First-principles data

| Formula | Symmetry | System | Theory | Remark | Result |
|---|---|---|---|---|---|
| orthorhombic K₂PdS₂ | Immm, no. 71 | - | optB88-vdW | - | volume 24.1 A^3/atom |
| cubic Na₂TeBr₆ | Fm3̄m, no. 225 | - | HSE06@PBE | - | theoretical E_g^dir 2.799 eV |
| Ta2MnVPt4 | Cmmm | - | SevenNet-l3i5 (machine-learned potential) | - | lowest zone-centre optic mode frequency (negative when imaginary) 37.99 cm^-1 |
| tetragonal AcSBr | P4/nmm, no. 129 | - | PET-MAD-S 1.6 (machine-learned potential) | - | bulk modulus B 53 GPa |
| BaZnAl3 | I4mm | - | PBEsol | - | formation energy per atom -0.27 eV per atom |
| orthorhombic CsYLuF₇ | Amm2, no. 38 | - | SevenNet-0 (machine-learned potential) | - | lowest zone-centre optic mode frequency (negative when imaginary) 53.63 cm^-1 |
| Nb4AsP3 | C2 | +1.5% biaxial strain in the (001) plane | r²SCAN | - | lowest zone-centre optic mode frequency (negative when imaginary) 147.2 cm^-1 |
| trigonal TiMo₃S₄Te₄ | P3m1, no. 156 | +0.5% [112̄0] uniaxial strain | r²SCAN+D3(BJ) | without LO-TO splitting | highest phonon wavenumber at q = 0 (without LO–TO splitting) 431 cm^-1 |
| Ga4CO4 | I-4 | - | PBEsol | - | total (electronic + ionic) dielectric constant 8.3 |
| monoclinic Sr₄BeCdP₂As₂ | Pm, no. 6 | - | PBEsol | - | formation energy per atom -0.84 eV per atom |
| rhombohedral SrAu₂Cd | R3̄m, no. 166 | - | PBEsol | doubtful | Drude ħω_p (c-axis component) 3.822 eV; ρλ figure of merit for c-axis transport 27.41 10⁻¹⁶ Ω m² |
| tetragonal Sr₂PdH₄ | I4/mmm, no. 139 | - | PBEsol | - | electron band mass 0.42 mₑ |